DFT results

the gas-phase silylation SiHCl3 + Si2H6 → SiH3SiCl3 + SiH4 was studied in ωB97X-D3(BJ), where its Si–H interatomic distance for the bond that reacts in the first reactant equals 1.47 Å, its BO_Mayer(Si–H) of the reacting bond in reactant 1 equals 0.94, its Hirshfeld partial charge on the Si atom of the first reactant equals 0.35 e, its silicon-silicon internuclear separation in the reacting bond of the second reactant equals 2.33 Å, its Mayer bond order (MBO) of the second reactant's reacting Si–Si bond equals 0.95 and its Hirshfeld stockholder charge on the Si atom where the second reactant reacts equals 0.2 e.